Calculated properties

[PBEsol] Ga4AuAg5Ca2 [No. 71]: bulk modulus B = 83 GPa
[PBEsol] ZnMg6Se3Te4 [No. 160]: bulk modulus B = 42 GPa
[PBEsol] In2AlP2As [P3m1]: bulk modulus B = 68 GPa
[MACE-MPA-0 (machine-learned potential)] CaAs2 [No. 11]: bulk modulus B = 48 GPa
[MACE-MPA-0 (machine-learned potential)] ordered Hf0.5Ti0.5B2 [No. 71]: bulk modulus B = 247 GPa
[PET-OMat-S (machine-learned potential)] Hf4Si3Ge [Pm]: bulk modulus B = 144 GPa
[LDA] YAlGa [P-6m2] (remark: doubtful: it relaxed to a cell whose proportions differ from the given one's by over 8%): bulk modulus B = 86 GPa
[PBEsol] ordered In0.6Al0.4As [No. 44]: bulk modulus B = 62 GPa
[PBEsol] MgCd5Se3Te3 [No. 156]: bulk modulus B = 45 GPa
[PBEsol] AlYLi2O4 [No. 121]: bulk modulus B = 114 GPa
[SevenNet-l3i5 (machine-learned potential)] MoNbTa2C3 [No. 160]: bulk modulus B = 257 GPa
[HSE06] PtZr2H2 [No. 139]: bulk modulus B = 157 GPa